Computed values

Formula, Space group, System, Method, Remark, Substitution energy E_sub [eV]
hexagonal Fe3Sn, -, "indium on the iron site, sublattice concentration 1/18", MACE-MPA-0 (machine-learned potential), -, 0.91
wolframite-type indium vanadate, -, "zinc on the indium site, sublattice concentration 1/4", r²SCAN, -, 2.53
AgCu4Bi intermetallic, F-43m, "nickel on the copper site, sublattice concentration 1/16", optB88-vdW, doubtful: it includes the strain energy of another functional's geometry, 0.11
MgScPtAu intermetallic, F-43m, "silver on the gold site, sublattice concentration 1/16", r²SCAN+D3(BJ)-ATM, -, 0.86
Ti3MoGa2 intermetallic, P4/mmm, "indium on the gallium site, sublattice concentration 1/8", rMS-RPBEl, doubtful: it includes the strain energy of another functional's geometry, 0.76
BaLaNiBiO6, Cm, "germanium on the bismuth site, sublattice concentration 1/4", PBEsol, "doubtful: the cells may be in different spin or electronic states, so their differences needn't come from the stated change", -1.80
Sc5Ir3, P-1, "Hf substituting for Sc (site 2 of 3), 1 in 20", PET-OMAD-S (machine-learned potential), -, 0.14
wolframite-type magnesium molybdate, -, "palladium on the molybdenum site, sublattice concentration 1/4", r²SCAN+rVV10, doubtful: it includes the strain energy of another functional's geometry, 9.42
Ge6S3SeTe2, P1, "Sb substituting for Te (site 1 of 2), 1 in 4", OFR2, doubtful: it includes the strain energy of another functional's geometry, 0.59
platinum bismuth telluride Pt2BiTe3, P-3m1, "indium on the bismuth site, sublattice concentration 1/6", HSE06, -, -0.38
manganese iron selenide MnFe3Se4, P-42m, "arsenic on the selenium site, sublattice concentration 1/16", PET-OMat-S (machine-learned potential), doubtful, 0.61
MnCo2Al intermetallic, P4/mmm, "silicon on the aluminum site, sublattice concentration 1/8", HSE06, doubtful: it includes the strain energy of another functional's geometry, -0.64
Sr2RhGa intermetallic, R3m, "lithium on the gallium site, sublattice concentration 1/7", PET-OMat-S (machine-learned potential), -, 1.19
ScGaAl, P-6m2, "Cd substituting for Ga, 1 in 12", r²SCAN+SOC, doubtful: it includes the strain energy of another functional's geometry, 0.66
RuCu3Al8 intermetallic, Pm-3m, "zinc on the copper site, sublattice concentration 1/6", PBEsol, -, 0.45
face-centered cubic rhodium, -, "substitutional manganese atom, sublattice concentration 1/27", PET-OMat-S (machine-learned potential), -, -0.47
RuCd2C6N6, P-31m, "phosphorus on the nitrogen site, sublattice concentration 1/18", PBEsol, doubtful: the cell isn't fully relaxed, 2.59
Cu3AsS4, P-43m, "Zn substituting for As, 1 in 8", SCAN+rVV10, doubtful: it includes the strain energy of another functional's geometry, -1.09
titanium disilicide, P3212, "lithium on the silicon site, sublattice concentration 1/18", HSE06, -, 1.83
Ti3Cu intermetallic, Pm-3m, "tantalum on the titanium site, sublattice concentration 1/24", r²SCAN, -, 0.11
In3Al3As4Sb2, P2, "cadmium on the indium site (next to 2 As and 2 Sb), sublattice concentration 1/6", vdW-DF3-opt2, doubtful: it includes the strain energy of another functional's geometry, 0.52
chromium platinum palladium phosphide CrPt4PdP, P4/mmm, "gallium on the platinum site, sublattice concentration 1/16", PBEsol, -, 0.29
MnP-type platinum silicide, -, "silver on the silicon site, sublattice concentration 1/16", HSE06, -, 0.61
Ti12AgIn3 intermetallic, P4/mmm, "lead on the indium site (site 2 of 2), sublattice concentration 1/6", vdW-DF-C09, doubtful: it includes the strain energy of another functional's geometry, 0.33